Within DFT-r2SCAN, WRhIr2 (Amm2) is found to have a main component Vzz of the EFG tensor at Rh of -1.81 ×10²¹ V/m² and a Rh quadrupolar asymmetry parameter ηQ of 0.47.
Within DFT-r2SCAN, Y8ZnC4 (C2/m) is found to have a formation enthalpy of -0.3 eV per atom.